zinc-blende GaAs (F-43m), Pt on Ga's site, charge 0, spin 3/2, about Td symmetry, nucleus: Pt with 4 As at 2.44 Å, part of the defect and with the most spin by r2SCAN on HSE06 geometries (remark: the ground state is unsure) => spin density integrated over the atom's Voronoi cell 0.936 electrons
gaseous n-C5H12, name: pentane by G0W0@ωB97X-D3(BJ)//ωB97X-D3(BJ) => IE of occupied level 1, numbered from the top with degenerate levels merged 11.5 eV, IE of occupied level 2, numbered from the top with degenerate levels merged 11.8 eV, IE of occupied level 3, numbered from the top with degenerate levels merged 11.9 eV, IE of occupied level 4, numbered from the top with degenerate levels merged 12.3 eV, IE of occupied level 5, numbered from the top with degenerate levels merged 12.7 eV, IE of occupied level 6, numbered from the top with degenerate levels merged 13.5 eV
Sn_5 on W(110)-(2×1)-O (0.5 ML, threefold hollow sites), without surface reaction by r2SCAN+rVV10 (remark: this method missed its lab check; the flat form isn't level) => heaped or upright form energy, taken relative to the flat-lying form 0.77 eV
perovskite BaTiO3 with 1 Ba replaced by Y and 1 Ti by Al in a supercell of 8 formula units, single SQS, zero stress, space group Cm by r2SCAN+rVV10 (remark: not checked against measurements) => mean bond distance around Ba 2.814 Å, shortest nearest-neighbour bond length at Ba sites 2.728 Å, effective number of neighbours coordinating barium 11.9, largest barium shift from the ideal position 0.10 Å, mean bond distance around Y 2.456 Å, shortest nearest-neighbour bond length at Y sites 2.307 Å
C substituting for S in an isolated 2H-MoS2 monolayer biaxially compressed by 2% by HSE06 (remark: such sites, shapes and spins missed their lab check) => total magnetic moment (spin only) in charge state 0 0.0 Bohr magnetons, C–Mo bond length to the nearest neighbor (q = 0) 1.99 Å, q_Bader(C), charge state 0 -0.85 e, total magnetic moment (spin only) in charge state -1 1 Bohr magnetons, C–Mo bond length to the nearest neighbor (q = -1) 2.02 Å, q_Bader(C), charge state -1 -0.91 e
aqueous [Pt(C2HO4)(H2O)3]⁺, square planar, singlet, ligand bound by 1 carboxyl O, protonated at carboxyl O; ligand, in any protonation state: oxalate by B3LYP-D4/C-PCM with 12 explicit outer waters => average distance from platinum to the coordinated carboxyl oxygen 2.017 Å, average Pt–O_w bond distance 2.039 Å, number of solute–H···OH₂ hydrogen bonds to the outer waters 5, number of hydrogen bonds donated to the solute by outer-shell water molecules 3
wurtzite ZnO (P63mc), Si on Zn's site next to interstitial H, net spin 1 μB at charge +2 and 0 μB at charge +1 by DD-r2SCAN (remark: one charge is never the lowest (negative U); the pair isn't bound at some charges; from an extrapolated curve; such barriers missed their lab check, and real ones can be far lower) => E_b,p (classical, CC diagram, q = +1 before capture) 0.00 eV
Zn_4 on F-terminated TiN(111), F filling every site of the next N layer, lowest-energy structure found, unreacted with the surface by r2SCAN+rVV10 (remark: this method missed its lab check; an idealized termination) => energy per atom to break the cluster up completely into isolated adatoms on the surface 0.34 eV, binding energy of one atom to the rest of the adsorbed cluster, relative to an isolated adatom (positive if bound) 0.82 eV, E_form per atom (vs. bulk metal) 1.23 eV, average binding energy per atom of the supported cluster, free-atom reference (positive = bound) 0.45 eV, E_frag (2 + 2 atoms, fragments adsorbed) 1.15 eV
cubic Sc2O3, N_{O} center, spin state with total moment 0 μB for defect charge +1 and 1 μB for defect charge 0 by r2SCAN + one-dimensional multiphonon theory with HSE06 coupling (remark: a lower electronic state was found; the carrier changes its orbital on the way; one vibration describes it poorly; such values missed their lab check badly, and real capture can be far faster) => σ_p(T = 300 K) for direct multiphonon capture of a hole at a defect of charge 0 1.1e-17 cm²
conversion of adsorbed NH3 to adsorbed NH2 plus adsorbed hydrogen on Ir(111) covered beforehand by 1.9 hfac per nm², 1.61 nm² cell, hfac: hexafluoroacetylacetonate by optB88-vdW//rev-vdW-DF2 (remark: the same calculation in rev-vdW-DF2 missed its lab check on clean surfaces' barriers; the layer rearranges into a higher form than its reference, and a lower one may exist) => E_TS − E(separately adsorbed products) 1.08 eV
hydroxylated m-HfO2(-111) with 2.3 terminal and 2.3 bridging OH groups per nm², band of the scissor of CH2 bonded to Al and C (2 modes per cell) at the reacting site after the step O-H* + AlEt3 → O-AlEt2* + C2H6, cell area 1.3 nm² by PBEsol (remark: not checked against measurements; the product may have lower forms; rough, from few k-points) => in-plane IR intensity per cell (x + y) 2.8 km/mol
4H-SiC (No. 186), complex of Mg incorporated on the Si sublattice and vanadium incorporated on the Si sublattice, 4H polytype, charge +1, Cs symmetry, local vibrational mode: the 3rd highest of 4, mostly of atoms other than the defect's Mg, in a phonon gap by r2SCAN (remark: its lab check passed, but had no case like this) => harmonic frequency 657 cm⁻¹, harmonic frequency with ¹³C replacing one ¹²C atom 2.15 Å from the defect's Mg 652 cm⁻¹
crystalline InGaZnO4 (R3m) at a substitutional Sc doping level of 1.4×10²¹/cm³ (In-site fraction 11.1%), Ga and Zn on separate crystal planes, periodically arranged neutral dopants, cell fixed to the undoped r2SCAN one, spin-orbit interaction omitted by TASK on r2SCAN geometries (remark: not checked against measurements) => centre of the Sc d level in the conduction band measured from the top of the valence band 5.56 eV, lowest energy of the scandium d level in the conduction band, referenced to the top of the valence band 5.23 eV, upper limit of the conduction-band Sc d level above the valence band maximum (VBM) 6.02 eV, electron filling of the scandium d level resonant with the conduction band 0.0 %, projection of the conduction-band Sc d level onto the Sc atom 71 %
non-crystalline In–Ga–Zn oxide with [In]:[Ga]:[Zn] = 3:1:1, O atom (bonded to 3 In and 1 Ga; 3.11 Å from the defect) at an O vacancy holding two H (charge +2; as one H on metal and a hydroxyl; the missing O was bonded to 4 In; nearest metals In at 2.1 Å, In at 2.5 Å, In at 2.6 Å, In at 3.1 Å and In at 3.7 Å) by HSE06 on r2SCAN geometries (remark: such values missed their lab check; a learned potential made the glass) => ¹⁷O QCC (C_Q) -2.31 MHz
orthorhombic Hf0.5Zr0.5O2(100) slab supported on non-crystalline SiO2, O atom (bonded to 2 Si at 1.61 to 1.66 Å with an angle of 122°; 4.2 Å from the defect's centre; 1.6 Å into the amorphous SiO2 from the interface) at an O vacancy (charge +2; 0.4 Å into the orthorhombic Hf0.5Zr0.5O2 from the interface) in a stack by r2SCAN ΔSCF on HSE06 geometries (remark: atoms' shifts narrowly missed their lab check; one small model of the interface; the alloy is an ordered stand-in; includes this model's interface dipole) => chemical shift of the O 1s line relative to its mean in defect-free orthorhombic Hf0.5Zr0.5O2 2.37 eV
clean β-Ga2O3(010) surface, band of the rock of CH3 bonded to Si (mixed with the antisymmetric Si-C stretch of CH3 bonded to Si; the 2nd highest in wavenumber of 3 such; 2 modes per cell) at the reacting site after the step SiMe3(NMe2) → SiMe3* + NMe2*, cell area 1.4 nm² by rev-vdW-DF2 (remark: such values missed their lab check in r2SCAN+rVV10; the product may have lower forms) => intensity-weighted band center in the harmonic approximation 736 cm⁻¹
the gas-phase reaction La(OAc)3 → La(OAc)2 + OAc by a collision-limit estimate on ωB97M(2)//PBE0-D3(BJ) (remark: not checked against measurements) => log10 of an upper bound on the high-pressure rate constant in s⁻¹ at 200 °C -44.8, log10 of an upper bound on the high-pressure rate constant in s⁻¹ at 300 °C -33.5, log10 of an upper bound on the high-pressure rate constant in s⁻¹ at 400 °C -25.6
a-HfO2/a-In3GaZn2O8 stack, O atom (bonded to 1 H at 0.96 Å, 1 Zn at 2.07 Å and 2 Hf at 2.28 to 2.53 Å; bonded to the added H; 0.3 Å into the amorphous In3GaZn2O8 from the interface) at N on O's site with added H (charge +6; 1.2 Å into the amorphous In3GaZn2O8 from the interface) in a stack by HSE06 (remark: one small model of the interface; includes a wider rearrangement of the stack; atoms move off their sites) => ground-state intrinsic atomic orbital (IAO) charge on the oxygen atom -0.89 e
non-crystalline In–Ga–Zn oxide with [In]:[Ga]:[Zn] = 2:1:1, Ga atom (bonded to 4 O; 3.23 Å from the defect) at interstitial H (charge +1; as a hydroxyl; nearest metals Zn at 2.5 Å, In at 2.5 Å, Ga at 2.7 Å, In at 2.7 Å and In at 2.9 Å) by LAK on r2SCAN geometries (remark: such values missed their lab check; a learned potential made the glass; includes a lasting rearrangement of the glass) => NQCC C_Q for Ga-71 18.8 MHz
substitutional NO at the Se site in a freestanding InSe monolayer by HSE06 => upper limit of the stable charge-state range 1 e, lowest thermodynamically stable charge state -1 e
a-SiO2 (4.1 OH/nm²), band of the Si-O stretch of OH bonded to Si (mixed with the Si-O stretch of O bonded to Hf and Si; one mode per cell) at the reacting site before the step O-H* + (O)2HfCl2* → (O)3HfCl* + HCl (earlier: HfCl4 binds at O-H and loses Cl as HCl, then the grafted group loses Cl as HCl to another O-H), cell area 1.5 nm² by PBEsol (remark: not checked against measurements; one small patch, and a learned potential made the glass) => surface-normal component of the infrared intensity per cell 2.0 km/mol
gaseous Mg(NHMe)(NEtMe), name: (ethylmethylamido)(methylamido)magnesium by ωB97X-D3(BJ) => Mg partial atomic charge (Hirshfeld) 0.65 e, Hirshfeld partial charge on the NHCH3 group -0.36 e, stockholder (Hirshfeld) charge on the ethyl(methyl)amido ligand -0.29 e
SiH3CH3(ads) → SiH2CH3(ads) + H(ads) on Me-amd-precovered (3.2 nm⁻²) Co/Si-terminated CoSi(100), 1.56 nm² cell, Me-amd: N,N'-dimethylacetamidinate by harmonic transition-state theory on rev-vdW-DF2 (remark: this method missed its lab check on clean surfaces' barriers; it may split as it lands; the layer has a lower arrangement that the search missed) => 200 °C forward rate constant, log10(k/s⁻¹) 5.8, 300 °C forward rate constant, log10(k/s⁻¹) 7.0, 400 °C forward rate constant, log10(k/s⁻¹) 7.9
single Sn atom on Te-deficient freestanding monolayer 1H-MoTe2, one Te atom removed from the top surface, at the saddle point for penetration through the sheet by r2SCAN+rVV10 => distortion energy of the sheet 4.05 eV